Cl-loss channel forming ZrF3⁻ in DEA to gaseous ZrF3Cl
functional: PBE0-D3(BJ)//ωB97X-D3(BJ)
remark: not checked against measurements
thermochemical threshold energy at 0 K: 4.14 eV

monoclinic P21/c-phase HfO2 containing Zr on 75% of the cation sites, with the dopants filling one cation plane and then the adjacent one, normal to the polar phase's c axis, stress-free, Zr24Hf8O64 cell
functional: r²SCAN+rVV10
remark: not checked against measurements
energy relative to the polar Pca21 phase: -36.4 meV per formula unit

WSe2 (3 layers, stacked AbA CaC AcA), sites lettered from the bottom, anions in capitals
functional: r²SCAN+rVV10
remark: not checked against measurements
interlayer binding energy (per interface): 21.96 meV/Å²
electrostatic potential step (vacuum above minus below): 47.9 mV
out-of-plane 2D polarization (positive upward): 0.424 pC/m

random zinc-blende ZnSe0.75S0.25 alloy
functional: r2SCAN meta-GGA
lattice constant a: 5.596 Å
mean Se-Zn bond length: 2.448 Å
mean S-Zn bond length: 2.354 Å

SiF3N(CH3)2/C49-TiSi2(021) (Si-terminated, a < c < b)
functional: rev-vdW-DF2
C-N bond length within the adsorbate: 1.47 Å
N-Si bond length within the adsorbate: 1.71 Å
longest Si-F bond length within the adsorbate: 1.59 Å

the reaction Ru(C2H5)Cp(CO)2* + O* → Ru(cyclo[CCHCHCHCH])(C2H5)(CO)2* + OH* on Ru(10-11)
functional: rev-vdW-DF2
remark: this method puts whole depositions too far uphill; a ligand is bound by another atom than usual; a pose with a barely broken bond is lower
reaction energy (each species adsorbed separately): -0.81 eV

rupture of the Si–N linkage of Si(OH)F2–NHSiH3 (a molecular model of silicon nitride) by HF and H3O⁺ acting together in water, 3 further explicit waters, etchant at 1 mol/L, its parts already together, associative path
functional: LC-ωPBE-D3(BJ)/SMD//B3LYP-D4
remark: this method missed its lab check
Gibbs energy of the reactant complex relative to the separated reactants (25 °C): 29.0 kJ/mol
Gibbs energy of the first transition state relative to the separated reactants (Si-F forms and 2 H transfers, 25 °C): 52.8 kJ/mol
Gibbs energy of the first intermediate relative to the separated reactants (adduct, 25 °C): 23.5 kJ/mol
Gibbs energy of the second intermediate relative to the separated reactants (adduct, 25 °C): -17.8 kJ/mol
Gibbs energy of the product complex relative to the separated reactants (25 °C): -48.1 kJ/mol

amorphous In-Zn-O with In:Zn = 1:2, In atom (neighbours O at 2.06, 2.13, 2.18, 2.32 and 2.43 Å; nearest metal In at 3.18 Å; 6.34 Å from the defect) at an O vacancy (charge +1; the missing O was bonded to 1 In and 3 Zn; nearest metals Zn at 1.7 Å, In at 1.8 Å, Zn at 2.2 Å, Zn at 2.7 Å and In at 3.2 Å)
functional: HSE06 on r²SCAN geometries
remark: a learned potential made the glass; it may ionize in a larger cell; this form is never the stable one in HSE06
net s spin on the atom (in its PAW sphere): 0.002 electrons
net p spin on the atom (in its PAW sphere): 0.000 electrons
net d spin on the atom (in its PAW sphere): 0.000 electrons

beta-trisilicon tetranitride (P63/m), Ge dopant on a N site (GeN), charge +2, spin 1/2, on the N site with 3 Si at a mean 1.73 Å, about C1 symmetry, nucleus: N with 3 Si at 1.71 to 1.74 Å, 2.95 Å from the atom with the most spin
functional: HSE06 hybrid DFT
remark: this charge is never the stable one
isotropic ¹⁴N hyperfine coupling a: 12.8 MHz
axial ¹⁴N hyperfine coupling b (A∥ = a + 2b): 3.96 MHz
quadrupole coupling eQVzz/h of ¹⁴N: -1.76 MHz
field-gradient asymmetry η: 0.16
net spin on the atom (in its Voronoi cell): 0.074 electrons
net s spin on the atom (in its PAW sphere): 0.005 electrons

amorphous In-Ga-Zn oxide (In:Ga:Zn = 1:1:2), Ga atom (bonded to 5 O at 1.93 to 2.00 Å), defect-free, quenched sample 1
functional: HSE06 on r²SCAN geometries
remark: such values missed their lab check; a learned potential made the glass
quadrupole coupling C_Q of ⁷¹Ga: 18.7 MHz

NbOsTe4 (Pmn21), axes a < b < c
functional: r2SCAN meta-GGA
remark: without dispersion, so weakly bound layers or chains may lie too far apart
lattice constant a: 3.788 Å
lattice constant b: 12.538 Å
lattice constant c: 13.769 Å

Si-N bond-breaking reaction in wet etching of silicon nitride by aqueous F⁻ (cluster model Si(OH)3-NH2), 1 further explicit water, etchant at 1 mol/L, associative path
functional: ωB97M-V/C-PCM//B3LYP-D4
remark: this method missed its lab check; with so few waters the separated reactants lie too high, so the etchant seems too reactive
Gibbs energy of the reactant complex relative to the separated reactants (25 °C): -12.3 kJ/mol
Gibbs energy of the first transition state relative to the separated reactants (Si-F forms, 25 °C): 11.6 kJ/mol
Gibbs energy of the first intermediate relative to the separated reactants (adduct, 25 °C): 0.5 kJ/mol
Gibbs energy of the second transition state relative to the separated reactants (H transfer, 25 °C): 19.3 kJ/mol
Gibbs energy of the second intermediate relative to the separated reactants (adduct, 25 °C): 17.3 kJ/mol
Gibbs energy of the third intermediate relative to the separated reactants (adduct, 25 °C): 11.6 kJ/mol

RuAl (ruthenium monoaluminide) (Pm-3m), under a constant hydrostatic pressure of 4 GPa, in shear on (110) along [001], other stresses relaxed, stress and strain counted from the hydrostatic state
functional: r2SCAN meta-GGA
remark: run without spin, though a magnetic state lies lower at the highest stress; past the first instability in r2SCAN
lowest phonon frequency (over a small supercell's wavevectors without the translations, negative if imaginary, at 21% shear strain): -2.29 THz

pyrrole adsorbed on bare Rh(111), coverage 1.01 per nm², intact
functional: vdW-DF2
shortest bond from adsorbate C to surface Rh: 2.21 Å

amorphous SiO2 with 4.1 OH per nm², reaction Mo(CO)6 → Mo(CO)5* + CO at a full inhibitor layer of 1,3-dimethylimidazol-2-ylidene (bound by IMe + H* → C5H9N2*; 0.7 per nm²), 1.45 nm² cell
functional: HSE06-D3(BJ)//r²SCAN+rVV10
remark: not checked against measurements; an unconfirmed saddle; one patch of a glass that a learned potential made; the slab has a lower form
transition-state energy (relative to the separated reactants): 0.51 eV
activation barrier (from the adsorbed state): 1.17 eV
shift of the transition-state energy by the inhibitor (inhibited less uninhibited surface, each at its best site): 0.26 eV

alpha-aluminium oxide, Mn dopant on an Al site (MnAl), charge +1, 3 unpaired electrons, no free-carrier scattering, 1e20 defects/cm³, averaged over directions
functional: r²SCAN + T-matrix and Boltzmann transport
remark: this method missed its lab check on dopants that give free carriers; the defect's scattering is probably a little low; leaves out scattering by the defect's spin or reorientation
lattice thermal conductivity at 200 K: 66.7 W/(m K)
lattice thermal conductivity at 400 K: 25.5 W/(m K)
lattice thermal conductivity at 600 K: 16.4 W/(m K)

the aqueous oxidation of the Ge-H bond of GeH(GeH3)2-H (a cluster model of germanium) by H2O2, 4 further explicit waters, etchant at 1 mol/L, one-step oxidation
functional: PBE0-D3(BJ)/SMD//B3LYP-D4
remark: this method missed its lab check; B3LYP-D4 and ωB97M-V disagree, so the saddle may be misplaced; ωB97M-V's barriers for Ge and SiGe are far above those from measured etch rates
Gibbs energy barrier at 25 °C (largest rise from the reactants or any minimum reached first): 124.7 kJ/mol
log10 of the Eyring rate per bond in s⁻¹ (25 °C, 1 mol/L of etchant): -9.1

gaseous [Zr(SiH3)4]2
functional: PBE0-D3(BJ)
remark: a species has a lower, rearranged form
shortest Zr-Si distance (centre to ligand): 2.509 Å
longest Zr-Si distance (centre to ligand): 2.885 Å
intrinsic atomic orbital charge on the central Zr: 0.51 e
Bader charge on the central Zr: 1.54 e
distance between the two central atoms: 2.995 Å

bare tungsten(110), CF3C2H4SH adsorbed, 1.13 nm² cell, gas at 10 Pa
functional: transition-state theory on r²SCAN+rVV10
log10 of the equilibrium fractional coverage by the intact molecule, ignoring reactions (250 °C): 0.0

elementary step MoO2Cl2* → MoO2Cl* + Cl* on O-covered Mo(110) with 10.7 preadsorbed O atoms per nm², 1.12 nm² cell
functional: rev-vdW-DF2
remark: this method missed its lab check on clean surfaces' barriers; the layer has a lower arrangement that the search missed; the barrier may be far too high, as the path may not begin at the reactant's lowest pose; the layer rearranges into a higher form than its reference, and a lower one may exist; no saddle was found on the path
energy of the proposed path's top relative to the gas-phase reactant: -1.92 eV
energy of the proposed path's top less that on the clean surface, both relative to the gas: 2.57 eV

the aqueous half-reaction [Cu(CH4N2O)(H2O)5]²⁺ + e⁻ ⇌ [Cu(CH4N2O)(H2O)2]⁺ + 3 H2O, ligand, in any protonation state: urea
functional: r²SCAN-D4/SMD//B3LYP-D4 with no outer waters and a literature proton hydration energy
remark: the same calculation in ωB97M-V/SMD missed its lab check; the method's mean absolute error on like measurements is 0.26 V
standard reduction potential vs SHE: 0.28 V

corundum-type gallia, B dopant on an O site (BO)
functional: r2SCAN meta-GGA
remark: a lower state may be missing
unpaired electrons (charge +1): 0.0

the aqueous cleavage of the Si-N bond of Si(OH)2-NH in the ring Si(OH)2NH(SiH2NH) (a cluster model of silicon nitride) by HF, 3 further explicit waters, etchant at 1 mol/L, direct path with no adduct
functional: PBE0-D3(BJ)/SMD//B3LYP-D4
remark: this method missed its lab check; the change with temperature is unreliable; ωB97M-V's Si-N barriers are far below those from measured etch rates
log10 of the Eyring rate per bond in s⁻¹ (80 °C, 1 mol/L of etchant): 4.3

Ni5Al3 (Cmmm), 0.2 at.% excess Al, with the a axis shorter than b
functional: r²SCAN + transition-state theory with r²SCAN vibrations
remark: this method missed its lab check on diffusion in compounds; a lower path may exist
Arrhenius activation energy at 300 °C of the net-transport (not tracer) diffusivity of whole formula units (along a): 3.20 eV
log10 of the net-transport (not tracer) diffusivity of whole formula units in cm²/s at 100 °C (along a): -46.0
log10 of the net-transport (not tracer) diffusivity of whole formula units in cm²/s at 300 °C (along a): -30.9
log10 of the net-transport (not tracer) diffusivity of whole formula units in cm²/s at 400 °C (along a): -26.7
prefactor of the net-transport (not tracer) diffusivity of whole formula units (along a): 0.002 cm²/s
activation volume of the net-transport (not tracer) diffusivity of whole formula units (along a): 0.91 atomic volumes